First-principles data

Within r2SCAN+rVV10, NH₄K₆Na₄Be₆In₄AlF₃₀ [R3m, No. 160] is found to have a volume of 13 Å³/atom.
the gallium vanadium oxide GaVO₄ [R3c, No. 161] was studied in r²SCAN, where its static dielectric constant equals 8.
Within r2SCAN, with independent particles, MoAlGe [Fdd2] (gap: HSE06, wavelength: 365, period: 100, width: 30, height: 150) is found to have a film's refractive index n at 365 nm of 3.94 and a film's extinction coefficient k at 365 nm of 2.04.
Within a fit to the RPA's screening (on r2SCAN's bands), the magnesium aluminum fluoride MgAlF₅ [Immm, No. 71] is found to have an inverse range of the screening of 1.50 Å⁻¹.
the lanthanum bismuth oxide La₃BiO₃ [C2/c, No. 15] (temperature: 300) was studied in r²SCAN, where its share of the heat-carrying phonons' scattering that is by four-phonon collisions at 300 K by the Boltzmann equation in r2SCAN equals 4.5 % and its free path beyond which half of the heat is carried at 300 K by the Boltzmann equation in r2SCAN equals 54.2 nm.
Within r2SCAN+rVV10, the (10-10) surface of Cu2Mg5Cd3I18 [P321] (remark: perhaps lowered by a distortion) is found to have a surface energy of 0.2 J/m2.
Within r²SCAN, Zr₇I₆Br₈ [R3, No. 146] is found to have a net magnetic moment of 0.0 μB/atom.
Within HSE06, IrBO₃ [P6₃22, No. 182] is found to have a volume of 9 Å³/atom.